Calculated properties

Calculations on an In atom (bonded to 6 O; 3.95 Å from the defect) at interstitial H (charge -1; as a hydroxyl; nearest metals In at 2.6 Å, In at 2.7 Å, In at 2.7 Å, In at 2.8 Å and In at 2.9 Å) in a-In2O3 with LAK on r2SCAN geometries (remark: such values missed their lab check, which had only other elements; a learned potential made the glass; it may ionize in a larger cell; metals trap two of the electrons, and in HSE06 such forms are almost never as stable as charge +1; includes a lasting rearrangement of the glass) yield a quadrupole coupling C_Q of ¹¹⁵In of -125 MHz.
With harmonic transition-state theory on RPBE//rev-vdW-DF2, we obtain for the reaction Cu(dmap)2* → Cu(CH3N(CH3)CH2CH(CH2)O)(dmap)* + H* on Al-terminated θ-CuAl2(001) precovered with 1.6 dmap per nm² (1.83 nm² cell, dmap: 1-dimethylamino-2-propoxide) (remark: the layer rearranges into a higher form than its reference, and a lower one may exist; the surface itself rearranges; may be too fast, as any rise to the separated fragments isn't counted) a log10 of the forward rate constant in s⁻¹ (200 °C) of -8.4, a log10 of the forward rate constant in s⁻¹ (300 °C) of -4.7 and a log10 of the forward rate constant in s⁻¹ (400 °C) of -2.1.
Calculations on a Zn atom (bonded to 4 O at 1.92 to 2.00 Å) (the higher in coupling of 2 such) in amorphous multicomponent oxide with In, Ga and Zn cations in a mole ratio of 1:3:6 (pristine, quenched model 6) with HSE06 on r2SCAN geometries (remark: such values missed their lab check; a learned potential made the glass) yield a quadrupole coupling C_Q of ⁶⁷Zn of -14.1 MHz.
Calculations on Cr on Ti's site in rutile TiO2 [P42/mnm] (net spin 0 μB at charge +2 and 1 μB at charge +1) with HSE06 + one-dimensional multiphonon theory (remark: a lower electronic state was found; depends on the cell's size; the host also self-traps holes; other routes probably dominate; such values missed their lab check badly, and real capture can be far faster) yield a direct multiphonon capture cross-section at 300 K (hole capture at charge +1) of 2.6e-19 cm², a direct multiphonon capture cross-section at 150 K (hole capture at charge +1) of 4.4e-20 cm², a direct multiphonon capture cross-section at 450 K (hole capture at charge +1) of 5.4e-19 cm², a direct multiphonon capture coefficient at 300 K (hole capture at charge +1) of 1.9e-12 cm³/s and an activation energy of the capture cross-section near 300 K (hole capture at charge +1) of 0.06 eV.
With HSE06 ΔSCF on r2SCAN+rVV10 geometries, we obtain for a C atom (in C5H7O2; bonded to H and 2 C) of reacted acetylacetone (enol) (split into C5H7O2 (on Y) and H (on O)) on clean (111) facet of bixbyite-structured Y2O3 (0.52 nm⁻² coverage) (remark: its lab check passed, but had no case like this; other products may be lower) a core-level C 1s binding energy (from the vacuum level of the adsorbate-free surface, calibrated to one measured line) of 289.40 eV.
With ωB97M-V/SMD//B3LYP-D4, we obtain for the fourth transition state in the aqueous cleavage of the Ge-O bond of Ge(OH)F2-OSiH3 (a cluster model of SiGe's oxide) by HF (3 further explicit waters, etchant at 1 mol/L, associative path; at this point: Ge-O breaks) a Ge-O Wiberg bond order (bond to the leaving group) of 0.05, an intrinsic atomic orbital charge on the central Ge of 1.87 e and an intrinsic atomic orbital charge on the leaving O of -0.91 e.
Calculations on RuO4* → RuO3* + O* on a RuSi(110) slab (CsCl type, Ru/Si-terminated) with a preadsorbed I coverage of 4.1 nm⁻² (surface cell area 0.97 nm²) with harmonic transition-state theory on optB88-vdW//rev-vdW-DF2 (remark: the same calculation in rev-vdW-DF2 missed its lab check on clean surfaces' barriers; the surface itself rearranges; the layer rearranges into a higher form than its reference, and a lower one may exist; an earlier saddle may be higher; may be too fast, as any rise to the separated fragments isn't counted) yield a log10 of the forward rate constant in s⁻¹ (200 °C) of 13.0, a log10 of the forward rate constant in s⁻¹ (300 °C) of 13.1, a log10 of the forward rate constant in s⁻¹ (400 °C) of 13.1 and a log10 of the reaction probability per collision from the gas (300 °C, if the layer doesn't block it) of 0.0.
With PW6B95-D3(BJ)//ωB97X-D3(BJ), we obtain for the gas-phase conversion of Ti(OH)2F2 to Ti(OH)3F via protonolysis by H2O with release of HF (remark: the same calculation in ωB97M-V missed its lab check on activation energies; the saddle lies below the separated products) an activation enthalpy at 298 K (from separated reactants, singlet path) of 32.4 kJ/mol.
Calculations on C_O with added H near the a-HfO2/a-InGaZnO4 interface (at a depth of 1.0 Å in amorphous InGaZnO4 from interface 2) with DFT-HSE06 (remark: one site in one model; one charge is only metastable; includes a wider rearrangement of the stack; this method missed its lab check) yield a transition level above valence band of amorphous InGaZnO4 (+3/+2) of 3.72 eV.
With r2SCAN-D4/SMD//B3LYP-D4, we obtain for the aqueous cleavage of the Si-Si bond of SiF3-SiH2SiH3 (a cluster model of silicon) by OH⁻ (3 further explicit waters, etchant at 1 mol/L, associative path) (remark: this method missed its lab check) a Gibbs energy of the product complex relative to the separated reactants (25 °C) of -166.9 kJ/mol.
Calculations on a Zn atom (bonded to 4 O; 3.33 Å from the defect) at an O vacancy holding one H (charge -1; as H on metal; the missing O was bonded to 3 Ga; nearest metals Ga at 1.5 Å, Ga at 2.0 Å, Zn at 2.7 Å, Ga at 2.8 Å and Zn at 3.4 Å) in amorphous GaZnO_x (Ga/Zn = 2/1) with DFT-r2SCAN (remark: not checked against measurements; a learned potential made the glass; metals trap two of the electrons; without the cell's charged background, about 0.2 eV higher per unit of positive charge; with the core hole its sign may differ) yield an initial-state Zn 1s binding-energy shift (relative to its element's mean in the defect-free film) of -0.06 eV and an initial-state Zn 1s binding-energy shift (relative to the same atom without the defect) of -0.22 eV.
With harmonic transition-state theory on optB88-vdW//rev-vdW-DF2, we obtain for HCO(ads) → CO(ads) + H(ads) on RuAl(110) with mixed Al/Ru termination (remark: the same calculation in rev-vdW-DF2 missed its lab check on barriers) a log10 of the forward rate constant in s⁻¹ (200 °C) of 8.3, a log10 of the forward rate constant in s⁻¹ (300 °C) of 9.2, a log10 of the forward rate constant in s⁻¹ (400 °C) of 9.8 and a log10 of the backward rate constant in s⁻¹ (300 °C, per site at unit coverages) of -0.4.
With DFT-HSE06, we obtain for a Cr interstitial in ordered Mg0.5Zn0.5Se [P-4m2] (atomically ordered alloy) (remark: a lower state may be missing; a further charge may be stable; this method missed its lab check) a highest stable charge of 2 e and a lowest stable charge of 0.00 e.
Calculations on Ar diffusion along the Σ5 (310)[001] symmetric tilt grain boundary in fcc Rh with RPBE (remark: the same calculation in r2SCAN missed its lab check) yield an activation energy including any defect formation (along [001]) of 2.02 eV and an activation energy including any defect formation (along [1-30]) of 2.16 eV.
Calculations on an S atom (bonded to 4 F) of intact adsorbed SF4 on amorphous HfO2 surface at a coverage of 6.7 OH per nm² (0.84 nm⁻² coverage) with r2SCAN on r2SCAN+rVV10 geometries (remark: one small patch, and a learned potential made the glass) yield a Bader charge of S (ground state) of 2.53 e.
Calculations on an O atom (bonded to 1 In and 3 Zn; 3.70 Å from the defect) at interstitial H (charge -1; as a hydroxyl; nearest metals Zn at 2.0 Å, Zn at 2.3 Å, Zn at 2.5 Å, Zn at 2.5 Å and Zn at 2.8 Å) in amorphous InZnO_x (In/Zn = 1/5) with DFT-r2SCAN (remark: not checked against measurements; a learned potential made the glass; it may ionize in a larger cell; metals trap two of the electrons, and in HSE06 such forms are almost never as stable as charge +1; without the cell's charged background, about 0.2 eV higher per unit of positive charge; with the core hole its sign may differ) yield an initial-state O 1s binding-energy shift (relative to its element's mean in the defect-free film) of -0.19 eV and an initial-state O 1s binding-energy shift (relative to the same atom without the defect) of -0.11 eV.